isolated neutral He–Y atom pair, lowest-energy state found, with respect to the isolated atoms / scalar-relativistic LDA (remark: not checked against measurements) / interaction energy (0.07 Å apart) 9326.3 eV / interaction energy (0.1 Å apart) 5460.2 eV / interaction energy (0.125 Å apart) 3791.1 eV / interaction energy (0.15 Å apart) 2749.4 eV / interaction energy (0.2 Å apart) 1590.2 eV / interaction energy (0.25 Å apart) 1018.7 eV
isolated neutral Rb–Te atom pair, lowest-energy state found, with respect to the isolated atoms / scalar-relativistic ωB97M-V (remark: not checked against measurements) / interaction energy (1.3 Å apart) 80.44 eV / interaction energy (1.4 Å apart) 55.94 eV / interaction energy (1.5 Å apart) 38.96 eV / interaction energy (1.6 Å apart) 27.23 eV / interaction energy (1.8 Å apart) 13.44 eV / interaction energy (2 Å apart) 6.177 eV
isolated neutral He–La atom pair, lowest-energy state found, with respect to the isolated atoms / scalar-relativistic LDA (remark: not checked against measurements) / interaction energy (0.8 Å apart) 63.75 eV / interaction energy (0.9 Å apart) 41.47 eV / interaction energy (1 Å apart) 27.76 eV / interaction energy (1.1 Å apart) 18.94 eV / interaction energy (1.2 Å apart) 13.01 eV / interaction energy (1.3 Å apart) 8.896 eV
an isolated pair of neutral Zr and Te atoms, lowest electronic state found, relative to the separate atoms / scalar-relativistic MP2 (remark: not checked against measurements) / interaction energy (0.4 Å apart) 5643.7 eV / interaction energy (0.45 Å apart) 4036.0 eV / interaction energy (0.5 Å apart) 2997.3 eV / interaction energy (0.6 Å apart) 1734.5 eV / interaction energy (0.7 Å apart) 1021.0 eV / interaction energy (0.8 Å apart) 610.7 eV
isolated neutral Sc–Bi atom pair, lowest-energy state found, with respect to the isolated atoms / scalar-relativistic PBE0 (remark: not checked against measurements) / interaction energy (0.3 Å apart) 9833.4 eV / interaction energy (0.35 Å apart) 6603.2 eV / interaction energy (0.4 Å apart) 4542.3 eV / interaction energy (0.45 Å apart) 3221.6 eV / interaction energy (0.5 Å apart) 2355.7 eV / interaction energy (0.6 Å apart) 1329.3 eV
isolated neutral He–As atom pair, lowest-energy state found, with respect to the isolated atoms / scalar-relativistic Hartree-Fock (remark: not checked against measurements) / interaction energy (1.3 Å apart) 5.297 eV / interaction energy (1.4 Å apart) 4.253 eV / interaction energy (1.5 Å apart) 3.594 eV / interaction energy (1.6 Å apart) 3.165 eV / interaction energy (1.8 Å apart) 2.055 eV / interaction energy (2 Å apart) 1.191 eV
isolated neutral Sr–Os atom pair, lowest-energy state found, with respect to the isolated atoms / scalar-relativistic MP2 (remark: not checked against measurements; lacks spin-orbit coupling, which matters here; far from CCSD(T), as second order isn't enough) / interaction energy (1.5 Å apart) 18.15 eV / interaction energy (1.6 Å apart) 9.895 eV / interaction energy (1.8 Å apart) 2.081 eV
isolated neutral B–Ba atom pair, lowest-energy state found, with respect to the isolated atoms / scalar-relativistic LDA (remark: not checked against measurements) / interaction energy (1 Å apart) 60.64 eV / interaction energy (1.1 Å apart) 39.48 eV / interaction energy (1.2 Å apart) 25.29 eV / interaction energy (1.3 Å apart) 16.03 eV / interaction energy (1.4 Å apart) 10.07 eV / interaction energy (1.5 Å apart) 6.175 eV
isolated neutral W–Os atom pair, lowest-energy state found, with respect to the isolated atoms / scalar-relativistic ωB97M-V (remark: not checked against measurements; lacks spin-orbit coupling, which matters here) / interaction energy (1.8 Å apart) -0.847 eV / interaction energy (2 Å apart) -3.006 eV
isolated neutral Al–Cd atom pair, lowest-energy state found, with respect to the isolated atoms / scalar-relativistic Hartree-Fock (remark: not checked against measurements) / interaction energy (0.2 Å apart) 11150.9 eV / interaction energy (0.25 Å apart) 6854.3 eV / interaction energy (0.3 Å apart) 4535.9 eV / interaction energy (0.35 Å apart) 3167.1 eV / interaction energy (0.4 Å apart) 2248.1 eV / interaction energy (0.45 Å apart) 1613.6 eV
isolated neutral Li–F atom pair, lowest-energy state found, with respect to the isolated atoms / scalar-relativistic r2SCAN (remark: not checked against measurements) / interaction energy (1.2 Å apart) -3.711 eV
an isolated pair of neutral P and Br atoms, lowest electronic state found, relative to the separate atoms / scalar-relativistic CCSD(T) (remark: not checked against measurements) / interaction energy (1 Å apart) 100.6 eV / interaction energy (1.1 Å apart) 66.97 eV / interaction energy (1.2 Å apart) 43.43 eV / interaction energy (1.3 Å apart) 27.21 eV / interaction energy (1.4 Å apart) 16.27 eV / interaction energy (1.5 Å apart) 9.029 eV
neutral Au atom interacting with a second neutral Au atom in vacuum, lowest-energy state found, with respect to the isolated atoms / scalar-relativistic PBE0 (remark: not checked against measurements) / interaction energy (1.6 Å apart) 24.91 eV / interaction energy (1.8 Å apart) 8.534 eV / interaction energy (2 Å apart) 1.544 eV / interaction energy (2.2 Å apart) -1.188 eV / interaction energy (2.4 Å apart) -2.026 eV
an isolated pair of neutral Ne and S atoms, lowest electronic state found, relative to the separate atoms / scalar-relativistic MP2 (remark: not checked against measurements) / interaction energy (0.1 Å apart) 11832.5 eV / interaction energy (0.125 Å apart) 8309.2 eV / interaction energy (0.15 Å apart) 6135.5 eV / interaction energy (0.2 Å apart) 3633.4 eV / interaction energy (0.25 Å apart) 2290.0 eV / interaction energy (0.3 Å apart) 1518.0 eV
isolated neutral N–Pd atom pair, lowest-energy state found, with respect to the isolated atoms / scalar-relativistic r2SCAN (remark: not checked against measurements) / interaction energy (0.45 Å apart) 888.1 eV / interaction energy (0.5 Å apart) 660.1 eV / interaction energy (0.6 Å apart) 362.7 eV / interaction energy (0.7 Å apart) 198.0 eV / interaction energy (0.8 Å apart) 110.2 eV / interaction energy (0.9 Å apart) 62.62 eV
isolated neutral Cr–La atom pair, lowest-energy state found, with respect to the isolated atoms / scalar-relativistic LDA (remark: not checked against measurements) / interaction energy (0.7 Å apart) 626.9 eV / interaction energy (0.8 Å apart) 382.1 eV / interaction energy (0.9 Å apart) 229.9 eV / interaction energy (1 Å apart) 137.9 eV / interaction energy (1.1 Å apart) 84.07 eV / interaction energy (1.2 Å apart) 51.48 eV
an isolated pair of neutral Br and Lu atoms, lowest electronic state found, relative to the separate atoms / scalar-relativistic MP2 (remark: not checked against measurements) / interaction energy (1.3 Å apart) 55.31 eV / interaction energy (1.4 Å apart) 35.53 eV / interaction energy (1.5 Å apart) 22.28 eV / interaction energy (1.6 Å apart) 13.25 eV / interaction energy (1.8 Å apart) 2.699 eV / interaction energy (2 Å apart) -2.287 eV
an isolated pair of neutral Ge and Cs atoms, lowest electronic state found, relative to the separate atoms / scalar-relativistic ωB97M-V (remark: not checked against measurements) / interaction energy (1.3 Å apart) 64.65 eV / interaction energy (1.4 Å apart) 44.84 eV / interaction energy (1.5 Å apart) 31.07 eV / interaction energy (1.6 Å apart) 21.48 eV / interaction energy (1.8 Å apart) 10.14 eV / interaction energy (2 Å apart) 4.592 eV
isolated neutral F–Tc atom pair, lowest-energy state found, with respect to the isolated atoms / scalar-relativistic MP2 (remark: not checked against measurements) / interaction energy (0.3 Å apart) 2988.9 eV / interaction energy (0.35 Å apart) 2032.3 eV / interaction energy (0.4 Å apart) 1438.5 eV / interaction energy (0.45 Å apart) 1050.5 eV / interaction energy (0.5 Å apart) 778.8 eV / interaction energy (0.6 Å apart) 423.7 eV
an isolated pair of neutral He and Nb atoms, lowest electronic state found, relative to the separate atoms / scalar-relativistic r2SCAN (remark: not checked against measurements) / interaction energy (0.3 Å apart) 744.9 eV / interaction energy (0.35 Å apart) 534.7 eV / interaction energy (0.4 Å apart) 389.4 eV / interaction energy (0.45 Å apart) 286.5 eV / interaction energy (0.5 Å apart) 213.2 eV / interaction energy (0.6 Å apart) 123.1 eV
an isolated pair of neutral Be and Sr atoms, lowest electronic state found, relative to the separate atoms / scalar-relativistic r2SCAN (remark: not checked against measurements) / interaction energy (0.1 Å apart) 10495.7 eV / interaction energy (0.125 Å apart) 7256.1 eV / interaction energy (0.15 Å apart) 5243.4 eV / interaction energy (0.2 Å apart) 3027.7 eV / interaction energy (0.25 Å apart) 1946.9 eV / interaction energy (0.3 Å apart) 1346.9 eV
isolated neutral Zn–Y atom pair, lowest-energy state found, with respect to the isolated atoms / scalar-relativistic Hartree-Fock (remark: not checked against measurements) / interaction energy (0.6 Å apart) 1045.2 eV / interaction energy (0.7 Å apart) 571.0 eV / interaction energy (0.8 Å apart) 330.5 eV / interaction energy (0.9 Å apart) 202.9 eV / interaction energy (1 Å apart) 130.3 eV / interaction energy (1.1 Å apart) 86.23 eV
an isolated pair of neutral Sr and Pd atoms, lowest electronic state found, relative to the separate atoms / scalar-relativistic CCSD(T) (remark: not checked against measurements) / interaction energy (0.45 Å apart) 3544.3 eV / interaction energy (0.5 Å apart) 2553.8 eV / interaction energy (0.6 Å apart) 1441.9 eV / interaction energy (0.8 Å apart) 527.2 eV / interaction energy (0.9 Å apart) 316.9 eV / interaction energy (1 Å apart) 192.3 eV
isolated neutral Mg–Ru atom pair, lowest-energy state found, with respect to the isolated atoms / scalar-relativistic PBE0 (remark: not checked against measurements) / interaction energy (0.2 Å apart) 9735.4 eV / interaction energy (0.25 Å apart) 5974.8 eV / interaction energy (0.3 Å apart) 3898.1 eV / interaction energy (0.35 Å apart) 2688.8 eV / interaction energy (0.4 Å apart) 1934.3 eV / interaction energy (0.45 Å apart) 1408.0 eV
isolated neutral N–Ni atom pair, lowest-energy state found, with respect to the isolated atoms / scalar-relativistic LDA (remark: not checked against measurements) / interaction energy (0.9 Å apart) 30.77 eV / interaction energy (1 Å apart) 15.60 eV / interaction energy (1.1 Å apart) 6.364 eV / interaction energy (1.2 Å apart) 0.840 eV / interaction energy (1.3 Å apart) -2.283 eV / interaction energy (1.4 Å apart) -3.876 eV
isolated neutral B–Ar atom pair, lowest-energy state found, with respect to the isolated atoms / scalar-relativistic LDA (remark: not checked against measurements) / interaction energy (1.3 Å apart) 6.786 eV / interaction energy (1.4 Å apart) 4.425 eV / interaction energy (1.5 Å apart) 2.946 eV / interaction energy (1.6 Å apart) 1.990 eV / interaction energy (1.8 Å apart) 0.902 eV / interaction energy (2 Å apart) 0.354 eV
isolated neutral V–Mn atom pair, lowest-energy state found, with respect to the isolated atoms / scalar-relativistic r2SCAN (remark: not checked against measurements; r2SCAN's free V atom has a configuration that isn't the lowest in CCSD(T)) / interaction energy (1.4 Å apart) 0.906 eV / interaction energy (1.5 Å apart) -0.592 eV / interaction energy (1.6 Å apart) -1.215 eV
isolated neutral Ca–Lu atom pair, lowest-energy state found, with respect to the isolated atoms / scalar-relativistic LDA (remark: not checked against measurements) / interaction energy (2.2 Å apart) 1.123 eV / interaction energy (2.4 Å apart) 0.293 eV / interaction energy (2.6 Å apart) -0.270 eV / interaction energy (2.8 Å apart) -0.554 eV
isolated neutral B–Zr atom pair, lowest-energy state found, with respect to the isolated atoms / scalar-relativistic PBE0 (remark: not checked against measurements) / interaction energy (0.125 Å apart) 9353.5 eV / interaction energy (0.15 Å apart) 6751.5 eV / interaction energy (0.2 Å apart) 3929.0 eV / interaction energy (0.25 Å apart) 2549.5 eV / interaction energy (0.3 Å apart) 1736.1 eV / interaction energy (0.35 Å apart) 1200.4 eV
neutral Ga atom interacting with a second neutral Ga atom in vacuum, lowest-energy state found, with respect to the isolated atoms / scalar-relativistic r2SCAN (remark: not checked against measurements) / interaction energy (2 Å apart) -0.672 eV / interaction energy (2.2 Å apart) -1.385 eV
an isolated pair of neutral Lu and Hf atoms, lowest electronic state found, relative to the separate atoms / scalar-relativistic LDA (remark: not checked against measurements) / interaction energy (0.9 Å apart) 423.2 eV / interaction energy (1 Å apart) 249.7 eV
isolated neutral H–Ag atom pair, lowest-energy state found, with respect to the isolated atoms / scalar-relativistic Hartree-Fock (remark: not checked against measurements) / interaction energy (1.2 Å apart) 1.267 eV / interaction energy (1.3 Å apart) 0.117 eV